Simulation summary

Formula, Space group, System, Theory, ρ [g/cm^3], (V − V_perfect)/V_perfect at equal number of lattice sites (uncertainty ≥ 0.5 pp) [%]
RuAl (ruthenium aluminide), Pm-3m, "random distribution of ruthenium vacancies, 6.1 per 100 lattice sites, or 12% of the Ru sites", GGA-PBEsol, 7.35, -1.0